| Compound | Symmetry | Theory | Result |
|---|---|---|---|
| In₂YBa₂O₃ | P4/nmm | r²SCAN | density ρ 5.91 g/cm^3; formation energy with respect to competing phases 33 meV/atom; cohesive energy E_c 5.07 eV per atom; DOS(E_F) 0.08 per eV per atom |
| Ti₂CN₄ | Immm | r²SCAN | density ρ 3.14 g/cm^3; formation energy with respect to competing phases 65 meV/atom; cohesive energy E_c 6.23 eV per atom |